Calculations on tetragonal Ba-Pd-Zn-Sn compound Ba2Pd4ZnSn3 (space group P-4m2) with r2SCAN yield a plasma frequency of 4.04 eV, a rms Fermi velocity of 5.26 ×10⁵ m/s, a resistivity times mean free path of 16.8 ×10⁻¹⁶ Ω m², a lowest plasma frequency of 3.08 eV, a highest plasma frequency of 4.44 eV and a resistivity times mean free path along best axis of 13.6 ×10⁻¹⁶ Ω m².
With r2SCAN, we obtain for orthorhombic scandium gallium tin nitride (Sc4GaSnN) (space group Cmcm) a states at Fermi level with spin-orbit coupling of 0.10 per eV per atom.
Calculations on CaPtGe (space group Pnma) with r2SCAN yield an electrons per atom (filled shells, Pt 5d) of 9.2, a band centre from the Fermi level (filled shells, Pt 5d) of -3.43 eV, an electrons per atom (filled shells, Ge 4s) of 1.6, a band centre from the Fermi level (filled shells, Ge 4s) of -8.80 eV, an electrons per atom (filled shells, Ge 4p) of 3.3 and a band centre from the Fermi level (filled shells, Ge 4p) of -3.10 eV.
Calculations on rhombohedral Sc-Pd-Ag-Ga compound Sc4PdAg2Ga (space group R-3m) with r2SCAN yield a plasma frequency of 4.44 eV, a rms Fermi velocity of 4.47 ×10⁵ m/s, a resistivity times mean free path of 11.6 ×10⁻¹⁶ Ω m², a lowest plasma frequency of 4.10 eV, a highest plasma frequency of 4.60 eV and a resistivity times mean free path along best axis of 10.9 ×10⁻¹⁶ Ω m².